Simulation summary

crystal & system & functional & remark & result \\
\hline
interstitial oxygen just below the copper (100) surface & the most weakly bound atom of an adsorbed layer of 5.1 O atoms/nm² (3 per cell), with the others left on the surface, most stable site 2.15 to 4.3 Å deep & r2SCAN+rVV10 on rescaled rev-vdW-DF2 geometries & the same calculation in rev-vdW-DF2 missed its lab check on pure metals & ΔE vs. O(ads) 1.95 eV \\
gallium(III) phosphide & complex formed by a Zn atom occupying a Ga lattice site and a Zn atom occupying a Ga lattice site (Zn$_{Ga}$–Zn$_{Ga}$), charge -1, spin 1/2, about C2v symmetry, nucleus: P with 4 Ga at 2.35 to 2.37 Å, 3.84 Å from the atom with the most spin, mean of 4 alike & r2SCAN on HSE06 geometries & probably depends on the cell's size & Voronoi spin population of the atom 0.018 electrons \\
amorphous indium gallium zinc oxide with an atomic ratio of In:Ga:Zn = 1:1:4 & O atom (bonded to 1 In and 3 Zn; 3.47 Å from the defect) at an O vacancy with one H 4.2 Å away (charge -1; as H on metal; the missing O was bonded to 1 In and 3 Zn; the metals nearest to the vacant site are Ga at 1.5 Å, In at 1.8 Å, Zn at 2.5 Å, Zn at 2.6 Å and Zn at 3.3 Å) & r²SCAN & not checked against measurements; a learned potential made the glass; metals trap two of the electrons, and in HSE06 such forms are almost never as stable as charge +1; without the cell's charged background, about 0.2 eV higher per unit of positive charge; with the core hole its sign may differ & initial-state O 1s core-level binding energy shift relative to the O average in the defect-free film -0.11 eV; initial-state chemical shift of the O 1s XPS binding energy from the same atom's defect-free value 0.10 eV \\
the reaction N2H4* → 2 NH2* on Mo(110) precovered with 2.7 N(CH3)2 per nm² & 1.12 nm² cell & harmonic transition-state theory on optB88-vdW//rev-vdW-DF2 & the same calculation in rev-vdW-DF2 missed its lab check on clean surfaces' barriers & 200 °C forward rate constant, log10(k/s⁻¹) 12.6; 300 °C forward rate constant, log10(k/s⁻¹) 12.7; 400 °C forward rate constant, log10(k/s⁻¹) 12.9; log10 k$_b$ (s⁻¹ per site, unit coverages) at 300 °C -14.6 \\